First-principles data

Within r2SCAN ΔSCF on r2SCAN+rVV10 geometries, an O atom (in ClMoO2; bonded to Mo, and to Ti of the surface) of the adsorbed product of the step O-H* + MoO2Cl2 → O-MoO2Cl* + HCl on anatase TiO2(001) hydroxylated to 4.7 terminal OH groups/nm² (adsorbed at an areal density of 0.78/nm²) (remark: its lab check passed, but had no case like this; the real surface's full reconstruction is left out; the product may have lower forms) is found to have an O 1s core-level binding energy (CLBE, from the surface's pre-adsorption vacuum level, aligned to one measured peak) of 536.19 eV, an O 1s BE shift from the substrate signal of 0.54 eV, an O 1s BE shift from the substrate line (initial-state part only) of 0.32 eV and a final-state term of ΔEB(O 1s) relative to the substrate peak of 0.22 eV.
An In atom (bonded to 5 O; 3.38 Å from the defect) at an O vacancy holding one H (charge +1; as H on metal; the missing O was bonded to 2 In and 1 Ga; nearest metals Ga at 1.8 Å, In at 2.3 Å, In at 2.4 Å, Ga at 3.3 Å and Zn at 3.4 Å) in amorphous InGaZnO4 of low density (4.75 g/cm³) was studied in LAK on r2SCAN geometries (remark: such values missed their lab check, which had only other elements; a learned potential made the glass), where its ¹¹⁵In quadrupolar coupling constant C_Q equals 159 MHz.